Calculations on TiSi4C5 in R3m, no. 160 with PBEsol yield a hole effective mass (harmonic mean over directions) of 0.734 m₀, a polycrystalline shear modulus in the Voigt-Reuss-Hill approximation of 87.51 GPa, a Young's modulus E in the Hill approximation of 230.3 GPa, an elastic stiffness c11 of 427.3 GPa and an elastic stiffness c12 of 114.5 GPa.

With r2SCAN, we obtain for AuBO2 in Cc, no. 9 (remark: doubtful: two programs disagree under PBEsol) a hole effective mass (harmonic mean over directions) of 0.615 m₀.

Calculations on LuScO2BrCl in Pmm2, no. 25 with rVV10 (remark: doubtful) yield a hole effective mass (harmonic mean over directions) of 1.010 m₀.

With PBEsol, we obtain for CsMgInBr2Cl4 in C2, no. 5 (remark: doubtful) a hole effective mass (harmonic mean over directions) of 3.750 m₀.

Calculations on InAlB2P4 in Pmm2, no. 25 with r2SCAN (remark: doubtful) yield a hole effective mass (harmonic mean over directions) of 0.396 m₀.

Calculations on Cu2MgSiSe2Te2 in Fmm2, no. 42 with r2SCAN yield a hole effective mass (harmonic mean over directions) of 0.363 m₀.

Calculations on GaAlNSb in Cc, no. 9 with HSE06 (remark: doubtful) yield a hole effective mass (harmonic mean over directions) of 0.883 m₀.

Calculations on CaGeF4 in Amm2, no. 38 with PBEsol (remark: doubtful) yield a hole effective mass (harmonic mean over directions) of 3.135 m₀.